Cl-covered InP(110) at a coverage of 1.4 Cl atoms/nm², starting from the clean surface, reaction 1/2 Cl2(g) → Cl(surface), cell area 1.47 nm² / rev-vdW-DF2//r2SCAN+rVV10 (remark: r2SCAN+rVV10 missed its lab check on metals) / mean reaction energy (from zero up to this coverage): -1.56 eV
N2/GaN(10-10), clean surface, molecular adsorption, coverage 1.01 nm⁻² / HSE06-D3//r2SCAN+rVV10 (remark: not checked against measurements) / adsorption energy (negative if bound): -0.27 eV
IrZr [Cmcm] / HSE06 (remark: not checked against measurements) / product ρλ of resistivity and mean free path (constant mean free path, along a): 9.92 ×10⁻¹⁶ Ω m² / product ρλ of resistivity and mean free path (constant mean free path, along b): 59.6 ×10⁻¹⁶ Ω m² / product ρλ of resistivity and mean free path (constant mean free path, along c): 22.3 ×10⁻¹⁶ Ω m² / product ρλ of resistivity and mean free path (constant mean free path, averaged over directions): 18.5 ×10⁻¹⁶ Ω m²
clean CoSi2(111) surface with Si–Co–Si trilayer termination, F atom (bonded to C; F-C 1.34 Å; one of 2 alike) of intact adsorbed hexafluorobutadiene, adsorbed at an areal density of 0.91/nm² / PBEsol ΔSCF on r2SCAN+rVV10 geometries (remark: not checked against measurements; at best metastable, as a reacted form is lower) / core-level F 1s binding-energy shift (relative to F bonded to C in gaseous C4F6, 1.35 Å from its heavy neighbour, after adding the adsorbate-free surface's work function): -2.01 eV